| Crystal | Space group | Functional | Elastic tensor component C<sub>33</sub> [GPa] | Elastic tensor component C<sub>44</sub> [GPa] | Elastic tensor component C<sub>66</sub> [GPa] |
|---|---|---|---|---|---|
| LiGdF4 | I41/a | rev-vdW-DF2 | 151 | 36.2 | 24.2 |